First-principles data

* hexafluoroacetylacetone (enol) adsorbed on bare α-quartz SiO2(0001), closed by siloxane bridges, coverage 0.70 per nm², intact: r2SCAN+rVV10 (remark: not checked against measurements) adsorption energy (negative if bound) -0.57 eV
* AlMe2(OiPr) adsorbed on hydroxylated monoclinic HfO2(-111), with 2.3 terminal OH and 2.3 bridging OH per nm², coverage 0.76 per nm², intact: ωB97M-V//r2SCAN+rVV10 (remark: not checked against measurements; counts from the monomer, though the vapour can be largely dimers) adsorption energy (negative if bound) -3.30 eV
* HfBr4 adsorbed on Si(100)-(2×1), with one Cl on each dimer atom, coverage 0.85 per nm², intact: RPBE-D3//r2SCAN+rVV10 (remark: not checked against measurements; at best metastable, as a reacted form is lower in r2SCAN+rVV10) adsorption energy (negative if bound) -0.35 eV
* GaCl bound to hydroxylated α-Al2O3(0001), areal density of bridging OH 15.3/nm², coverage 0.73 per nm², intact: ωB97M-V//r2SCAN+rVV10 (remark: not checked against measurements; partly dissociated, with a bond stretched by over 18%) adsorption energy (negative if bound) -1.09 eV
* benzene adsorbed on Ru(0001), with a full layer of H in fcc hollows, coverage 0.99 per nm², intact: rev-vdW-DF2 (remark: not checked against measurements) adsorption energy (negative if bound) -0.47 eV
* MoCp(CO)2(NO) adsorbed on Mo(111): rev-vdW-DF2 (remark: this method missed its lab check) adsorption energy (negative if bound) -5.49 eV, formation energy (against Mo(s), CH4(g), H2O(g), NH3(g) and H2(g)) 6.29 eV